{"compound": "Li-Th-Sn compound Li4Th3Sn4", "space_group": "Immm, No. 71", "method": "r2SCAN", "E_f [eV atom⁻¹]": -0.59}
{"compound": "C10H10N12NiO2", "space_group": "P2_1/c, No. 14", "method": "r²SCAN+rVV10", "effective mass of electrons [m0]": 3.40}
{"compound": "rubidium lead neptunium bromide RbPb2NpBr8", "space_group": "P2/m, No. 10", "method": "r²SCAN+rVV10", "E_f [eV atom⁻¹]": -1.45}
{"compound": "TbTmH2Br4", "space_group": "P-6m2, No. 187", "method": "r²SCAN+rVV10", "nearest-neighbour Tb–H distance [Å]": 2.18, "nearest-neighbour Tm–H distance [Å]": 2.18, "nearest-neighbour Tm–Br distance [Å]": 2.88, "nearest-neighbour Tb–Br distance [Å]": 2.91}
{"compound": "Sc-Pd-Ga compound Sc4Pd2Ga5", "space_group": "P2/m, No. 10", "method": "r2SCAN", "absorption cross section per unit volume of a small sphere in water from 400 to 700 nm [μm²/μm³]": 18, "absorption cross section per unit volume of a small sphere in water from 700 to 1350 nm [μm²/μm³]": 4.5}
{"compound": "Nb-Pd-Pt compound Nb2PdPt", "space_group": "Cmmm, No. 65", "method": "r2SCAN", "volume [A^3/atom]": 16.1}
{"compound": "calcium magnesium iron oxide CaMg30FeO32", "space_group": "P4/mmm, No. 123", "method": "r²SCAN+U", "average volume of calcium atoms by Bader partitioning [Å^3]": 9.8, "average volume of magnesium atoms by Bader partitioning [Å^3]": 4.5, "average volume of iron atoms by Bader partitioning [Å^3]": 8.9, "average volume of oxygen atoms by Bader partitioning [Å^3]": 14.2}
{"compound": "Fr-Sn-Bi compound Fr2SnBi2", "space_group": "Ibam, No. 72", "method": "r²SCAN+rVV10", "average volume of francium atoms by Bader partitioning [Å^3]": 50.9, "average volume of tin atoms by Bader partitioning [Å^3]": 29.3, "average volume of bismuth atoms by Bader partitioning [Å^3]": 58.9}